Simulation summary

β-MgCl2, Li_i^0, supercell of 27 atoms
functional: optB88-vdW
calculated widest gap in the density of states around EF: 5.637 eV
calculated energy separation between the highest filled and lowest empty states: 0.000 eV
measured: undoped MgCl2 (R-3m): band gap = 9.2 eV

ZnSiAs2 (space group #24), biaxially strained by -1% in the ordered crystal's own (100) plane
functional: DFT-PBEsol
cell parameter a: 5.534 Å
length of lattice vector b: 5.643 Å
lattice constant c: 10.81 Å

SnSiO4 (space group I-4), (100) surface, 13.1 Å film
functional: DFT (LDA)
surface energy γ: 0.86 J/m2

In6P4SbAs (space group Pm), neutral In vacancy (site 1 of 6), 24-atom cell, from the pure elements
functional: DFT-PBEsol
E_f: 3.76 eV

ZrTiO4 (100) (space group #119), t_film = 9.7 Å
functional: PW91
ionization energy: 6.43 eV

SiO2 (110) (space group #20), t_film = 4.3 Å
functional: MACE-MPA-0+D3(BJ) (machine-learned potential)
surface energy γ: 0.69 J/m2
measured: SiO2 (amorphous): mean surface energy = 0.26 J/m² (296 K, total surface energy (enthalpy), heat of solution)

chalcopyrite MgSiAs2 (space group I-42d)
functional: r²SCAN+rVV10
cell volume per atom: 23.2 A^3/atom

Mg2Zn3O5 (space group R3m), neutral Mg interstitial, 30-atom cell
functional: HSE06@PBE
calculated widest gap in the density of states around EF: 1.462 eV
calculated energy separation between the highest filled and lowest empty states: 1.462 eV
measured: Zn0.6Mg0.4O (alloy, wurtzite, P63mc): optical gap = 4.35 eV (film, 298 K, approximate, excitonic absorption edge, barrier layers, optical transmittance)

GaAl2As3 (100) (space group #119), t_film = 10.0 Å
functional: DFT (LDA)
remark: doubtful: it includes the strain energy of another functional's geometry
surface energy γ: 0.90 J/m2

Zr2Ni (101) (space group #140), t_film = 6.0 Å
functional: PET-OMat-S (machine-learned potential)
surface energy γ: 1.64 J/m2

SrFe2As2 (space group I4/mmm), (101) surface, 11.1 Å film
functional: PW91
remark: doubtful
workfunction: 4.40 eV

Cs3RbH4 (space group Pm-3m)
functional: DFT (r2SCAN)
formation energy from the elements: -0.26 eV per atom